Calculated properties

compound, symmetry, functional, ΔE_f [eV/atom]
Cd2Yb, No. 191, r²SCAN, -0.4
Th2SbTe, R-3m, PBEsol, -1.0